r2SCAN+U gives NaMn<sub>2</sub>ScO<sub>4</sub> [Cmmm] a net spin moment of 0.0 μB/atom. r2SCAN+U predicts that yttrium chromate(VI) [C2] has a calculated smallest direct band-gap energy E<sub>g</sub>,dir of 2.86 eV.